DFT results

## GaSb (F-43m) with Si replacing 1.56% of the Ga atoms (2.7×10²⁰ cm⁻³), periodic array of neutral dopants, at the undoped r2SCAN+rVV10 lattice, no spin-orbit coupling
TASK on r2SCAN geometries results
remark: not checked against measurements
free-electron density normalized to the dopant density (n/N_dop): 1

## Cl_Se-doped wurtzite CdSe (P63mc, 1.39% of Se sites, 2.4×10²⁰ cm⁻³), periodic array of neutral dopants, at the undoped r2SCAN+rVV10 lattice, no spin-orbit coupling
LAK on r2SCAN geometries results
remark: not checked against measurements
free-electron density normalized to the dopant density (n/N_dop): 1

## BN in the cubic F-43m structure with 1.56% of the B atoms replaced by Sn (1.3×10²¹ cm⁻³), periodic array of neutral dopants, at the undoped r2SCAN lattice, no spin-orbit coupling
r²SCAN results
remark: not checked against measurements
free-electron density normalized to the dopant density (n/N_dop): 1

## wz-CdS (P6_3mc) with In substituting on 6.25% of the Cd sites, 1.2×10²¹ cm⁻³, periodic array of neutral dopants, at the undoped r2SCAN+rVV10 lattice, no spin-orbit coupling
r²SCAN results
remark: not checked against measurements; one dopant per cell can't show mixed charge states
free-electron density normalized to the dopant density (n/N_dop): 1

## Zr_Mg-doped MgZnO₂ (Pmc2_1, 3.12% of Mg sites, 6.6×10^20 cm^-3), ordered alloy, periodic array of neutral dopants, at the undoped r2SCAN lattice, no spin-orbit coupling
TASK on r2SCAN geometries results
remark: not checked against measurements
free-electron density normalized to the dopant density (n/N_dop): 2

## InSb (F-43m) with Se on 6.25% of the Sb sites (9.0×10²⁰ cm⁻³), periodic array of neutral dopants, at the undoped r2SCAN+rVV10 lattice, no spin-orbit coupling
r²SCAN results
remark: not checked against measurements
free-electron density normalized to the dopant density (n/N_dop): 1

## Zn₂SnO₄ (P₄₁₂₂):Sb_Sn 12.5%, 1.5×10²¹ cm⁻³, periodic array of neutral dopants, at the undoped r2SCAN lattice, no spin-orbit coupling
r²SCAN results
remark: not checked against measurements
free-electron density normalized to the dopant density (n/N_dop): 1

## InGaZnO4 (R3m) with Tl on 6.25% of the Zn sites (7.7×10²⁰ cm⁻³), crystal with Ga and Zn in separate layers, periodic array of neutral dopants, at the undoped r2SCAN lattice, no spin-orbit coupling
r²SCAN results
remark: not checked against measurements; one dopant per cell can't show mixed charge states
free-electron density normalized to the dopant density (n/N_dop): 1

## CdTe (F-43m) with Cl replacing 3.12% of the Te atoms (4.5×10²⁰ cm⁻³), periodic array of neutral dopants, at the undoped r2SCAN+rVV10 lattice, no spin-orbit coupling
LAK on r2SCAN geometries results
remark: not checked against measurements
free-electron density normalized to the dopant density (n/N_dop): 1

## BP (F-43m) with Te replacing 1.56% of the P atoms (6.7×10²⁰ cm⁻³), periodic array of neutral dopants, at the undoped r2SCAN lattice, no spin-orbit coupling
TASK on r2SCAN geometries results
remark: not checked against measurements
free-electron density normalized to the dopant density (n/N_dop): 1

## wz-CdSe (P6_3mc) with I substituting on 6.25% of the Se sites, 1.1×10²¹ cm⁻³, periodic array of neutral dopants, at the undoped r2SCAN+rVV10 lattice, no spin-orbit coupling
r²SCAN results
remark: not checked against measurements
free-electron density normalized to the dopant density (n/N_dop): 1

## cubic SrTiO3 (Pm-3m) with La on 3.7% of the Sr sites (6.2×10²⁰ cm⁻³), periodic array of neutral dopants, at the undoped r2SCAN lattice, no spin-orbit coupling
LAK on r2SCAN geometries results
remark: not checked against measurements; forms that distort the whole host were lower
free-electron density normalized to the dopant density (n/N_dop): 1